First-principles data

r²SCAN+rVV10 with HSE06 band edges predicts that the β-PbF2(111)/orthorhombic Ag2BaSnS4(100) interface has a VBO (film − the substrate) of -2.83 eV and a CBO (film − the substrate) of 1.28 eV.

DFT-r2SCAN predicts that Sr on InAs(001) has an interfacial energy of -3.70 J m⁻².